Computed values

[r2SCAN meta-GGA] Al5CuCoFe3 [Pm]: shear modulus = 80 GPa, Young's modulus = 198 GPa
[r2SCAN meta-GGA] BiCdPt4Th4 [P4/m]: shear modulus = 32 GPa, Young's modulus = 88 GPa
[r2SCAN meta-GGA] Ga2TaTiHf2 [P-4m2]: shear modulus = 58 GPa, Young's modulus = 153 GPa
[r2SCAN meta-GGA] Ti7B10C2 [P-6m2]: shear modulus = 249.5 GPa, Young's modulus = 566 GPa
[r2SCAN+rVV10] γ-SeO2: shear modulus = 17 GPa, Young's modulus = 44 GPa
[r2SCAN meta-GGA] WScMgNaO6 [R3]: shear modulus = 83 GPa, Young's modulus = 209 GPa
[r2SCAN meta-GGA] AlFe2Pa [Fm-3m]: shear modulus = 63 GPa, Young's modulus = 162 GPa
[r2SCAN meta-GGA] Cu7Pd6 [P63/mmc]: shear modulus = 56 GPa, Young's modulus = 151 GPa
[r2SCAN meta-GGA] ZnNa2Ge [P63/mmc]: shear modulus = 27 GPa, Young's modulus = 62 GPa
[DFT (PBEsol)] MoTi3 [Immm]: shear modulus = 53 GPa, Young's modulus = 140 GPa
[r2SCAN meta-GGA] CoFe3Hf2 [R-3m]: shear modulus = 88 GPa, Young's modulus = 224 GPa
[r2SCAN+U] Cu2O5S [C2/c]: shear modulus = 38 GPa, Young's modulus = 103 GPa
[r2SCAN meta-GGA] Nb2Li7O9 [P-1]: shear modulus = 58 GPa, Young's modulus = 144 GPa
[r2SCAN meta-GGA] NiCoThLa10Sb11 [P1]: shear modulus = 34 GPa, Young's modulus = 86 GPa
[r2SCAN+U] FeCs3I3Br2F [Pc]: shear modulus = 5 GPa, Young's modulus = 13 GPa
[r2SCAN+U] BaMo2O16P4 [P21/c]: shear modulus = 41 GPa, Young's modulus = 102 GPa
[r2SCAN meta-GGA] Sn2Pd2Co2ScLi [P4mm]: shear modulus = 57 GPa, Young's modulus = 146 GPa
[r2SCAN meta-GGA] TaHf2C2N [P-3m1]: shear modulus = 206 GPa, Young's modulus = 498 GPa
[r2SCAN meta-GGA] Ge2IrO6 [P42/mnm]: shear modulus = 118 GPa, Young's modulus = 307 GPa
[r2SCAN+U] SnMnCu2O4 [C2/m]: shear modulus = 38 GPa, Young's modulus = 104 GPa
[r2SCAN meta-GGA] Pt8CrW3 [Pmmm]: shear modulus = 132 GPa, Young's modulus = 344 GPa
[r2SCAN+U] Fe2TcO5 [C2/c]: shear modulus = 83 GPa, Young's modulus = 219 GPa
[r2SCAN meta-GGA] BaCO3 [P-62m]: shear modulus = 32 GPa, Young's modulus = 83 GPa
[r2SCAN meta-GGA] MnHgS2 [I-42d]: shear modulus = 16 GPa, Young's modulus = 44 GPa